Simulation summary

According to DFT-PBEsol, LaMn2Sn2 (#139) has an E_f of -0.2 eV/atom.
According to PET-MAD-S 1.6 (machine-learned potential), ordered Zr0.375Ti0.625Si (#6) has an E_f of -0.8 eV/atom.
According to DFT (LDA), Mg2CdZnSe4 (#121) has an E_f of -0.9 eV/atom.
According to DFT (LDA), Li2HgSiS2Se2 (#42) has an E_f of -0.8 eV/atom.
According to hybrid DFT (HSE06), Sr4N4ClF (C2) (remark: doubtful: it includes the strain energy of another functional's geometry) has an E_f of -1.3 eV/atom.
At the PET-OMat-S (machine-learned potential) level, In3AlAs2Sb2 (#38) shows an E_f of -0.2 eV/atom.
According to DFT (r2SCAN), Al3As2Sb (P-3m1) has an E_f of -0.2 eV/atom.
At the hybrid DFT (HSE06) level, TaAu6Sb (#123) shows an E_f of 0.1 eV/atom.
According to hybrid DFT (HSE06), Hf2CBi (#194) has an E_f of -0.7 eV/atom.
According to SevenNet-l3i5 (machine-learned potential), BiInF6 (#143) (remark: doubtful: it relaxed to a cell whose proportions differ from the given one's by over 8%) has an E_f of -2.5 eV/atom.
At the SevenNet-l3i5 (machine-learned potential) level, Co3Pt3NiSn (#38) shows an E_f of -0.1 eV/atom.
Measurements on AuCu3 (L12, Pm-3m) find a formation enthalpy of -26.8 kJ/mol. According to TM, AuCu3 (#129) (remark: doubtful: it includes the strain energy of another functional's geometry) has an E_f of 0.0 eV/atom.